| compound | case | functional | remark | ¹⁷O a<sub>iso</sub> [MHz] | smallest-magnitude principal value of the ¹⁷O hyperfine tensor [MHz] | principal ¹⁷O HFCC (middle in magnitude) [MHz] | principal value of A(¹⁷O) with the largest magnitude [MHz] |
|---|---|---|---|---|---|---|---|
| InGaZnO<sub>4</sub> in the amorphous state | O atom (neighbours Ga at 1.97 Å (which has 4 O), Zn at 2.04 Å (4 O), Zn at 2.09 Å (4 O), In at 2.17 Å (4 O); 3.3 Å from the defect) at an O vacancy holding one H (charge 0; as H on metal; the missing O was bonded to 2 In, 1 Ga and 1 Zn; nearest metals Ga at 2.1 Å, In at 2.2 Å, Zn at 2.3 Å, In at 2.3 Å and Zn at 3.3 Å) | HSE06 on r2SCAN geometries | not checked against measurements; a learned potential made the glass; the structure isn't a minimum in HSE06; it may ionize in a larger cell; this form is never the stable one in HSE06 | -53.5 | -44.0 | -44.2 | -72.2 |